Simulation summary

Q: What does DFT (PBEsol) give for fluorite-type LuH<sub>2</sub> (space group No. 225) ((111) in-plane biaxial strain of -0.5%)?
A: The lowest q = 0 optical phonon frequency ν<sub>opt</sub> (minus sign if imaginary) is 1002 cm^-1.

Q: What does PET-OMat-S (machine-learned potential) give for TiCo<sub>3</sub>Al<sub>2</sub> (space group No. 164)?
A: The lowest q = 0 optical phonon frequency ν<sub>opt</sub> (minus sign if imaginary) is 194.3 cm^-1.

Task: estimate the SevenNet-0 (machine-learned potential) result for Ga<sub>2</sub>ScAlO<sub>6</sub> (space group No. 123).
Answer: lowest q = 0 optical phonon frequency ν<sub>opt</sub> (minus sign if imaginary) -286.6 cm^-1

Q: What does DFT (PBE) give for Al<sub>3</sub>SbAs<sub>2</sub> (space group No. 156) (fixed Ga<sub>3</sub>SbAs<sub>2</sub> cell)?
A: The lowest q = 0 optical phonon frequency ν<sub>opt</sub> (minus sign if imaginary) is 54.33 cm^-1.